Computed values

At the r2SCAN+rVV10 level, LaCe₂I₆ (P-1) shows a hole eff. mass (in-plane) of 2.0 m₀, a density of states effective mass of holes of 2.7 m₀, a Nv at room temperature of 1.1e+20 cm^-3, an E(VB) − E(VB−1) in the spin channel of the valence-band maximum of 0.29 eV and an absolute VBM↑–VBM↓ separation of 0.18 eV. At the r2SCAN+rVV10 level, CaEuI₄ (P2/m) shows a hole eff. mass (in-plane) of 19 m₀, a density of states effective mass of holes of 16 m₀, a Nv at room temperature of 1.5e+21 cm^-3, an E(VB) − E(VB−1) in the spin channel of the valence-band maximum of 0.00 eV and an absolute VBM↑–VBM↓ separation of 2.57 eV.